Simulation summary

Calculations on PbSn4Te5 [R-3m, #166] with HSE06 yield a calculated band gap of 0.4 eV. With PET-OMat-S (machine-learned potential), we obtain for ordered Mg0.8Zn0.2O [I4/mmm, #139] a volume of 10 Å³/atom. Calculations on BeZn2Te3 [P3m1, #156] with HSE06 yield a calculated smallest direct gap of 2.690 eV. With PBEsol, we obtain for Ti2TaCu3 [P2/m, #10] a lowest optical phonon at the zone centre (negative if imaginary) of 86.54 cm⁻¹, an electron-phonon coupling constant λ of 0.752 and an electrons' mean free path at 300 K of 2.845 nm.